First-principles data

With BEEF-vdW on rev-vdW-DF2 geometries, we obtain for an ordered monolayer of the amine C4H11N (R-NH2 → RNH2*, R = butyl) on bare (100)-oriented copper surface (surface density 5.26 molecules per nm², 2 in each cell) (remark: this kind of calculation missed its lab check; such changes were mostly too negative) a WF shift vs. uncoated substrate of -2.83 eV.

With ωB97M-V//ωB97X-D3(BJ), we obtain for dissociative electron ionisation of an isolated Mo(C2H4)(CO)2 molecule into Mo(C2H4)(CO)⁺, neutral CO and 2 outgoing electrons (remark: not checked against measurements; a ground state's spin is unsure) an Eth (thermochemical, 0 K) of 8.20 eV.

Calculations on a free pair of neutral tellurium and barium atoms (lowest-energy state found, separate α and β spatial orbitals) with scalar-relativistic PBE0 (remark: unlike r2SCAN's) yield a number of spin-up minus spin-down electrons with the atoms 0.6 Å apart of 4.

With r²SCAN, we obtain for amorphous InGaZnO4 (quenching rate = 3 K/ps) with one O atom replaced by N (where the host O had bonds of 1.98 Å to Zn and 2.15, 2.17 and 2.19 Å to In, Fermi level at the bottom of the conduction band, with respect to 1/2 N2 and 1/2 O2) (remark: a learned potential made the glass; not checked against measurements, and a related check on crystals missed; a single hole may be bound too weakly; one site in one model) an E_form, charge state 0 of 5.13 eV.

With HSE06 ΔSCF, we obtain for an O atom (bonded to 1 Ga at 1.84 Å, 1 Zn at 2.01 Å and 2 In at 2.24 to 2.30 Å; 4.9 Å into the amorphous In3GaZn2O8 from the interface) in a stack of amorphous Al2O3 on amorphous In3GaZn2O8 (remark: atoms' shifts narrowly missed their lab check; one small model of the interface) an O 1s XPS peak shift towards higher binding energy from the average position inside the amorphous In3GaZn2O8 of 0.51 eV.

With ωB97M-V//ωB97X-D3(BJ), we obtain for gaseous Te(NMe2)(OH) (name: (dimethylamido)(hydroxo)tellurium) a Te 5p contribution to the orbital from which the electron is removed in vertical ionisation of 92 %, an O 2p contribution to the orbital from which the electron is removed in vertical ionisation of 4 % and a r.m.s. radius of the orbital that loses an electron on vertical ionisation of 1.6 angstrom.

With r2SCAN+rVV10, we obtain for the reaction Si-O + HBr → Si-Br + H-O of one molecule with one Si-O bond in amorphous SiO2 (mean over 3 typical bonds) (remark: barely checked against measurements; a learned potential made the glass; probably about 0.2 eV too low, to judge by coupled cluster on molecules; at some sites the attacked bond doesn't fully break) a saddle-point energy (isolated molecule + pristine glass taken as zero) of 1.65 eV and an ETS − E(lowest state of the molecule beside the bond) of 1.70 eV.

Calculations on Ni on W's site at the 1/2⟨111⟩ screw dislocation in W (Im-3m) (Burgers vector 1/2⟨111⟩, line along ⟨111⟩, one defect per 8.2 Å of line) with GGA-PBEsol yield a Ni nearest-neighbour distance in bulk of 2.71 angstrom and a Lowdin charge of Ni, bulk of 0.48 e.

Calculations on CNH2 adsorbed on the Al-terminated Al3Ta(110) surface with optB88-vdW//rev-vdW-DF2 (remark: the same calculation in rev-vdW-DF2 missed its lab check) yield an energy of formation from CH4(g), NH3(g) and H2(g) of 1.99 eV.

With scalar-relativistic CCSD(T), we obtain for an isolated pair of neutral Co and Zn atoms (lowest electronic state found, classical scattering by the repulsive part of the potential, by centre-of-mass energy) (remark: not checked against measurements; less sure, as one determinant describes the pair poorly) a transport cross-section σtr at E = 100 eV of 3.48 Å² and a transport cross-section σtr at E = 300 eV of 2.15 Å².

With HSE, we obtain for Zn0.67Mg0.33O in the wurtzite structure with 4.17% of its O atoms removed without charge compensation (stress-free, Zn32Mg16O46 SQS supercell, one configuration) (remark: not checked against measurements) an ε⊥^S (static, E ⊥ c) of 7.78 and a static dielectric constant parallel to c at constant strain, ε∥^S of 8.84.

Calculations on near-interface oxygen vacancy in a-HfO2/a-InGaZn4O7 (6.6 Å into the amorphous InGaZn4O7 from interface 2, total charge 0, reaction: the O vacancy + H2 → 2 H on its cations) with r²SCAN (remark: one path at one site in one model; not checked against measurements) yield an activation energy of the forward reaction of 0.80 eV, a reverse reaction barrier of 1.29 eV and a reaction energy of -0.50 eV.

Calculations on an ordered monolayer of the alkyne C8H6 (R-C≡CH → RCC* + ½ H2, R = phenyl) on bare (0001)-oriented ruthenium surface (surface density 3.17 molecules per nm², 1 in each cell) with BEEF-vdW on rev-vdW-DF2 geometries (remark: this kind of calculation missed its lab check; such changes were mostly too negative) yield a WF shift vs. uncoated substrate of -0.99 eV.

With transition-state theory on optB88-vdW//r2SCAN+rVV10, we obtain for the reaction Ru(tmm)(CO)3 → Ru(tmm)(CO)2* + CO (Ru(tmm)(CO)3 = tricarbonyl(trimethylenemethane)ruthenium) at a full inhibitor layer of acetic acid (bound by AcOH + OH* → C2H3O2* + H2O; 5.6 per nm²), less one molecule per cell, on Cu2O(100) with a bridging OH density of 5.6 nm⁻², as a model of the native oxide on Cu (10 Pa gas pressure, 1.43 nm² cell) (remark: not checked against measurements; with estimated vibrations) a log10 of the rate constant from the adsorbed state in s⁻¹ at 250 °C of -11.3.

Calculations on As substituting for Zr in monoclinic zirconium dioxide (net charge +1 e) with r²SCAN (remark: such values missed their lab check) yield an initial-state ΔBE(O 1s) vs. defect-free crystal (single atom at r = 3.0 Å from defect center) of -0.54 eV, an initial-state ΔBE(O 1s) vs. defect-free crystal (single atom at r = 3.5 Å from defect center) of 0.12 eV and an initial-state ΔBE(O 1s) vs. defect-free crystal (single atom at r = 3.7 Å from defect center) of 0.21 eV.

Calculations on substitutional F on the Si site 0.6 Å below the Ni-terminated δ-Ni2Si(100) surface (c > a > b cell setting, F does not stay on the site when relaxed) with BEEF-vdW on rescaled rev-vdW-DF2 geometries (remark: the same calculation in rev-vdW-DF2 missed its lab check on pure metals) yield an E_seg (vs. equivalent site 3.5 Å deep, negative when this site is preferred) of -2.17 eV.